Simulation summary

gaseous TiCl3(O2CH), name: trichloro(formato)titanium / PBE0-D3(BJ)//ωB97X-D3(BJ) (remark: not checked against measurements) / first vertical ionization energy 11.08 eV / first adiabatic ionization energy (cation relaxes to a rearranged structure) 10.39 eV / vertical first electron affinity 2.30 eV / adiabatic electron affinity (AEA) 2.80 eV / anion VDE 3.25 eV
gaseous PN, name: phosphorus mononitride / r²SCAN-D4//ωB97X-D3(BJ) (remark: this method's mean absolute error is over its lab check's limit) / first vertical ionization energy 11.73 eV